Q: What does PBEsol give for BeHg3S2Se2 [Fmm2, #42] (under biaxial strain of +2% in the (001) plane, other dimensions fixed)?
A: The E_strained − E_unstrained is 7.414 meV/atom and the mean in-plane normal stress in the tension-positive convention is 2.418 GPa.

Q: What does PBEsol give for HgMg5O6 [P-6m2, #187]?
A: The minimum optical phonon frequency ω_min at the Γ point (imaginary modes negative) is -171.6 cm-1, the onset energy of strong light absorption (abs. coeff. 10/μm) is 4.024 eV, the spectral reflectance at 589 nm is 11.69 %, the real part of the complex refractive index at 589 nm is 2.002, the 589 nm extinction coefficient is 0.238 and the real part of the complex refractive index at 193 nm is 1.900.

Q: What does PET-OMAD-S (machine-learned potential) give for Sc3In2AlN6 [P2/m]?
A: The volume is 11.2 Å^3/atom.

Q: What does MS1 give for BaMgO6SrW [F-43m, #216] (under 5 GPa)?
A: The volume is 12.6 Å^3/atom.

Q: What does PBEsol give for Cu3TaS3Te [R3m] (+1.12% shear strain between [0001] and [1-100])?
A: The minimum optical phonon frequency ω_min at the Γ point (imaginary modes negative) is 79.75 cm-1.

Q: What does HSE06 give for Bi2KMg4Sb [P4/mmm, #123] (uniaxially strained by +0.8% along [001]) (remark: without LO-TO splitting)?
A: The highest Γ-point phonon frequency is 268 cm-1.

Q: What does optB88-vdW give for CaPdGa2Ge [I4mm] (remark: without LO-TO splitting)?
A: The highest Γ-point phonon frequency is 211 cm-1.

Q: What does r2SCAN give for FeOSc3 [Pm-3m, #221]?
A: The a-axis length is 4.352 Å, the density is 4.165 g/cm^3 and the mean NN distance is 2.356 Å.

Task: estimate the PET-MAD-S 1.6 (machine-learned potential) result for AgAl3Sb2Te2 [P-4m2, #115].
Answer: minimum optical phonon frequency ω_min at the Γ point (imaginary modes negative) 38.09 cm-1, Tr(κ_L)/3 at 300 K 4.559 W/mK, in-plane (⊥ c) lattice thermal conductivity at 300 K 5.647 W/mK, lattice thermal conductivity in the c direction at 300 K 2.382 W/mK and mean κ_lat of the monoisotopic crystal at T = 300 K 4.617 W/mK

Task: estimate the PBEsol result for CoSn2Y [Cmcm, #63] (remark: without LO-TO splitting).
Answer: highest Γ-point phonon frequency 209 cm-1

Task: estimate the MACE-MPA-0+D3(BJ) (machine-learned potential) result for BaNiO4Sr2 [C2/c, #15] (under 7.5 GPa).
Answer: volume 15.4 Å^3/atom

Task: estimate the r2SCAN result for CrFeV4 [P4/mmm, #123] (under biaxial strain of +2% in the (001) plane, other dimensions fixed).
Answer: minimum optical phonon frequency ω_min at the Γ point (imaginary modes negative) 101.4 cm-1

Task: estimate the PBEsol result for CuMoRh [Imm2, #44].
Answer: volume 13.4 Å^3/atom

Q: What does r²SCAN-L give for Hf4IrAu [P4/mmm] (+1% uniaxial strain along [001])?
A: The volume is 19.7 Å^3/atom.

Task: estimate the r2SCAN result for Fr2Na2SeTe [Imma, #74].
Answer: ΔH_f -1.23 eV atom⁻¹

Task: estimate the PBEsol result for InNaS2 [I-42d, #122].
Answer: minimum optical phonon frequency ω_min at the Γ point (imaginary modes negative) 79.30 cm-1, relative permittivity ε_r (electronic contribution, averaged over directions) 4.639 and n_∞ (orientational average) 2.154

Task: estimate the rVV10 result for GeInS3 [C2/m, #12] ((001)-plane biaxial strain: -2%).
Answer: E_strained − E_unstrained 3.285 meV/atom and mean in-plane normal stress in the tension-positive convention -1.135 GPa

Task: estimate the optB86b-vdW result for Y3Zn [P4/mmm, #123].
Answer: volume 26.8 Å^3/atom

Task: estimate the PBEsol result for GaInP2 [P3m1, #156] (under 0.5 GPa).
Answer: a-axis length 3.976 Å, c-axis length 6.581 Å, density 4.542 g/cm^3, mean NN distance 2.400 Å, distance from indium to the closest atom in its first coordination shell 2.488 Å and maximum first-shell bond length around indium 2.539 Å

Task: estimate the r2SCAN result for KSeO2Cl [P21/m] (remark: doubtful).
Answer: effective mass of electrons 0.53 m0

Q: What does PBEsol give for Rb2PbSe2O8 [R-3m]?
A: The effective mass of electrons is 0.61 m0.

Q: What does r²SCAN-L give for wurtzite magnesium selenide [P63mc, #186] ((11-20)-plane biaxial strain: +2.4%)?
A: The volume is 26.6 Å^3/atom.

Q: What does PBEsol give for InN4Sc2Y [P2/m, #10] (remark: doubtful)?
A: The relative permittivity ε_r (electronic contribution, averaged over directions) is 10.44 and the n_∞ (orientational average) is 3.231.

Task: estimate the RPA@r²SCAN result for CsH2KPd [I4mm, #107].
Answer: ΔH_f -0.27 eV atom⁻¹

Q: What does r2SCAN give for C3NTi3V [Amm2, #38]?
A: The ΔH_f is -1.17 eV atom⁻¹.

Q: What does PBEsol give for Ca2GeMg2Sn [Imma, #74]?
A: The Voigt–Reuss–Hill shear modulus is 30.33 GPa, the E_Hill is 74.20 GPa, the maximum phonon frequency at Γ (simulation cell) is 287.4 cm-1, the excess enthalpy over a mechanical mixture of P4/nmm CaMgSn and P4/nmm CaMgGe is 13.13 meV/atom, the ν_VRH is 0.223 and the isotropic aggregate V_P is 4.907 km s⁻¹.

Task: estimate the r2SCAN result for AlGaN2 [P-4m2, #115] (under 7.5 GPa).
Answer: minimum optical phonon frequency ω_min at the Γ point (imaginary modes negative) 179.4 cm-1, Tr(κ_L)/3 at 300 K 136.0 W/mK, in-plane (⊥ c) lattice thermal conductivity at 300 K 158.2 W/mK, lattice thermal conductivity in the c direction at 300 K 91.44 W/mK and mean κ_lat of the monoisotopic crystal at T = 300 K 148.1 W/mK

Q: What does EV93 give for Ag2Cs2HfS3Se [P1, #1]?
A: The effective mass of electrons is 0.42 m0.

In experiments on CuInSe2 (I-42d), the band gap is 1.04 eV (chalcopyrite).
Task: estimate the HSE06 result for chalcopyrite copper indium selenide [I-42d, #122].
Answer: calculated bandgap energy 0.84 eV

Task: estimate the PBEsol result for Br2Cs4FH [P2/m, #10].
Answer: static dielectric constant 8.4

Q: What does LDA give for AuCsMgSSe [C2/m, #12] (remark: doubtful: it includes the strain energy of another functional's geometry)?
A: The ΔH_f is -1.03 eV atom⁻¹.

Task: estimate the rVV10 result for AgCuO10Te4 [P-1, #2].
Answer: volume 15.1 Å^3/atom